At the PBE level, Hf2ZrSSe5 (P3m1, No. 156) shows a calculated VBM–CBM gap of 0.2 eV.

At the PBE level, KYTi2O6 (Amm2, No. 38) (at the lattice parameters of KLaTi2O6) shows a calculated VBM–CBM gap of 2.2 eV.

At the PBEsol level, CuHfTiAs3 (Pmm2, No. 25) shows a calculated VBM–CBM gap of 0.0 eV.

According to PBEsol, FeB (Pnma) (+1% biaxial strain in the (010) plane) has a calculated VBM–CBM gap of 0.0 eV. Experiment gives unstrained FeB (Pnma) a band gap of 0 eV (a metal, no gap).